Computed values

rev-vdW-DF2 predicts that the reaction CH3CH2C(O)CHCHCHCH* + O* → CH3CH2C(O)CHCHCHC* + OH* on Ru(0001) (remark: this method missed its lab check) has an activation barrier from the separately adsorbed reactants of 1.49 eV.
optB88-vdW//rev-vdW-DF2 gives the surface reaction MoO(OH)(ads) + H(ads) → MoO(ads) + H2O(ads) on Mo(321) (remark: the same calculation in rev-vdW-DF2 missed its lab check; only an estimate, as no saddle converged) an activation barrier from the separately adsorbed reactants of 1.42 eV.